Q: What does PET-OMat-S (machine-learned potential) give for orthorhombic barium bismuth oxide (Ba₂Bi₂O₅) (Ima2) (biaxial ε_∥ = -4.5%, (001) plane)?
A: The ΔE vs. the undeformed cell is 32.89 meV/atom and the direction-averaged in-plane stress σ_ip (positive for tension) is -6.084 GPa.

Task: estimate the BEEF-vdW result for cubic Y₂ZnIn intermetallic (Fm-3m).
Answer: V/N 25 Å3/atom

Q: What does r2SCAN give for trigonal Hg₂SSe (P3m1)?
A: The calculated electronic band gap is 0.0 eV.

Q: What does PET-OMAD-S+D3(BJ) (machine-learned potential) give for tetragonal CHN (pressure: 2 GPa)?
A: The V/N is 10 Å3/atom.

Q: What does PBEsol give for TaRh (R-3m)?
A: The bulk modulus K is 239 GPa.

Task: estimate the SevenNet-l3i5 (machine-learned potential) result for tetragonal Dy₂CuGa intermetallic (P4/mmm) (uniaxial strain ε = -0.75% along [001]) (remark: not the ground state).
Answer: ΔE vs. the undeformed cell 0.187 meV/atom and σ_uniaxial (tensile > 0) -0.370 GPa

Q: What does r2SCAN give for monoclinic sodium tin hydride (NaSnH) (P2₁/m) (remark: without LO-TO splitting)?
A: The highest phonon wavenumber at q = 0 (without LO–TO splitting) is 1458 1/cm.

Q: What does r2SCAN give for hexagonal silver manganese sulfide (AgMnS₂) (P6₃/mmc) (fixed AgNiS₂ cell)?
A: The spin polarisation in the vicinity of the Fermi level is 40.82 % and the maximum site-projected spin moment is 3.549 μB.

Task: estimate the r2SCAN result for orthorhombic Ge₂Se₃Sr (Immm).
Answer: V/N 25 Å3/atom

Task: estimate the GAM result for rhombohedral Pb₂SeTe (R-3m).
Answer: ΔE vs. Imma order -9.773 meV/atom

Q: What does r2SCAN give for Y2NiPdGe (Imm2)?
A: The V/N is 19 Å3/atom.

Task: estimate the BEEF-vdW result for cubic Ti₂CoMg intermetallic (F-43m) (fixed Mn₂CoMg cell).
Answer: magnetic moment per atom 0.3 μB/atom